First-principles data

DFT-HSE06 run on MgGeAs2 (space group I-42d) finished: calculated smallest direct gap = 1.51 eV, calculated E_g (with SOC) = 1.45 eV, mass density = 4.15 g cm⁻³, energy relative to the most stable decomposition products = 8 meV/atom
DFT-HSE06 run on La4Nd2O9 (space group P-3m1) (remark: 4f levels left out) finished: calculated smallest direct gap = 5.44 eV
DFT-HSE06 run on Chevrel-phase Li2Mo3S4 finished: calculated smallest direct gap = 2.31 eV, calculated E_g (with SOC) = 2.20 eV
DFT-r2SCAN run on SnAs2O5 (space group C2/c) finished: calculated smallest direct gap = 2.37 eV, calculated E_g (with SOC) = 1.97 eV
r²SCAN+rVV10 run on ordered MgSnAs0.5P1.5 (space group C2) finished: calculated smallest direct gap = 1.57 eV
DFT-HSE06 run on cubic zinc dioxide finished: calculated smallest direct gap = 4.60 eV
DFT-HSE06 run on CuCrO4 (space group Cmcm) finished: calculated smallest direct gap = 3.09 eV
DFT-HSE06 run on pre-perovskite PbTiO3 (space group I4/m) finished: calculated smallest direct gap = 3.61 eV, mass density = 6.80 g cm⁻³, energy relative to the most stable decomposition products = -18 meV/atom [measured: PbTiO3 (P4mm): density = 7.9 g/cm³ (single crystal)]
DFT-HSE06 run on Ca2Al2Hf2O9 (space group Pbcn) finished: calculated smallest direct gap = 6.84 eV
DFT-HSE06 run on AgInSi2O6 (space group C2/c) finished: calculated smallest direct gap = 3.82 eV, mass density = 5.17 g cm⁻³, energy relative to the most stable decomposition products = 28 meV/atom
DFT-HSE06 run on W3TeSe5 (space group Cm) finished: calculated smallest direct gap = 1.64 eV
DFT-HSE06 run on Sn7Nb12O44 (space group P-1) finished: calculated smallest direct gap = 4.26 eV
DFT-HSE06 run on La2ZnO2Te2 (space group P42/nmc) finished: calculated smallest direct gap = 2.73 eV, calculated E_g (with SOC) = 2.23 eV
r²SCANh run on La8Ga16O35Se (space group Cm) finished: calculated smallest direct gap = 3.43 eV, calculated E_g (with SOC) = 3.41 eV, mass density = 5.80 g cm⁻³, energy relative to the most stable decomposition products = 110 meV/atom
DFT-HSE06 run on IrGa (space group P213) finished: calculated smallest direct gap = 0.37 eV
DFT-HSE06 run on Na9Al3Sb2As4 (space group Ibam) finished: calculated smallest direct gap = 1.63 eV, calculated E_g (with SOC) = 1.53 eV
r²SCAN+rVV10 run on Ba3(O2)4 (space group P-1) finished: calculated smallest direct gap = 0.57 eV
DFT-HSE06 run on Tm3BO6 (space group Cmc21) (remark: 4f levels left out) finished: calculated smallest direct gap = 6.45 eV, calculated E_g (with SOC) = 6.35 eV
r²SCANh run on Ag2Ru2O7 (space group Fd-3m) finished: calculated smallest direct gap = 0.38 eV, mass density = 6.90 g cm⁻³, energy relative to the most stable decomposition products = 33 meV/atom
DFT-HSE06 run on BaTiSiO5 (space group C2/c) finished: calculated smallest direct gap = 4.21 eV, mass density = 4.70 g cm⁻³
r²SCAN+rVV10 run on ordered K0.5Li0.5Sn (space group P-1) finished: calculated smallest direct gap = 0.51 eV
DFT-HSE06 run on In6WO12 (space group R-3) finished: calculated smallest direct gap = 3.72 eV
DFT-HSE06 run on NdHoSiO4Te (space group Pbcm) (remark: 4f levels left out) finished: calculated smallest direct gap = 2.77 eV, calculated E_g (with SOC) = 2.70 eV
r²SCAN+U+rVV10 run on Co9Ti3Si16B2O50 (space group P1) finished: calculated smallest direct gap = 1.86 eV